DFT results

RhCu2Al3 (P-3m1, No. 164) was studied in r2SCAN, where its density of states N(E) averaged over approximately E_F ± 0.2 eV equals 0.218 states/eV per atom, its polycrystalline shear modulus in the Voigt-Reuss-Hill approximation equals 70.56 GPa, its Young's modulus (Voigt–Reuss–Hill average) equals 184.8 GPa, its C11 equals 286.6 GPa, its C12 equals 118.3 GPa and its C13 equals 81.23 GPa. Within LDA, U2PN2 (I4/mmm, No. 139) (remark: doubtful) is found to have a frequency of the lowest Γ-point optical mode (negative values denote imaginary frequencies) of 86.87 cm-1. PbWS2Se2 (P-3m1, No. 164) was studied in TM, where its density of states N(E) averaged over approximately E_F ± 0.2 eV equals 0.368 states/eV per atom. Within HSE06, La2PbHfO6 (R3, No. 146) is found to have a strong-absorption onset (α = 10 μm⁻¹) of 4.415 eV, a reflectance at 589 nm of 12.52 %, a n at 589 nm of 2.095, an optical constant k at λ = 589 nm of 0.000, a n at 193 nm of 2.462 and an optical constant k at λ = 193 nm of 0.704. Within optPBE-vdW, RuIrNi4Al2C (P4/mmm, No. 123) (+2.4% uniaxial strain parallel to [110]) is found to have a density of states N(E) averaged over approximately E_F ± 0.4 eV of 0.622 states/eV per atom. chalcopyrite magnesium silicon nitride (biaxially strained by -2.4% in the (001) plane) was studied in LAK, where its average electron effective mass equals 0.42 m_0. Within r2SCAN, TiSnTaS6 (P3m1, No. 156) (-1% uniaxial strain parallel to [11-20]) is found to have a density of states N(E) averaged over approximately E_F ± 0.2 eV of 0.295 states/eV per atom. Hf3Sb2 (R-3m) was studied in r2SCAN, where its V/N equals 24.1 A^3/atom. Within SCAN, Ru3Ni3GeSi5 (P4mm) is found to have a density of states N(E) averaged over approximately E_F ± 0.4 eV of 0.406 states/eV per atom. C6FI2N3O6 (C2, No. 5) was studied in r²SCAN+D3(BJ), where its V/N equals 16.2 A^3/atom. Within optB88-vdW, ZnAs2F12 (P-1, No. 2) (at 1.5 GPa) is found to have an average electron effective mass of 0.74 m_0. Co2Ag3Al3 (P4/mmm, No. 123) was studied in PBEsol, where its V/N equals 14.0 A^3/atom.